| Crystal | Space group | Case | Theory | Density of states within about 0.4 eV of the Fermi level [states/eV per atom] |
|---|---|---|---|---|
| YIrBi | P31m, No. 157 | substitutional Sc impurity at the Y site (Sc_Y), 1 out of 9 | r2SCAN+SOC | 0.435 |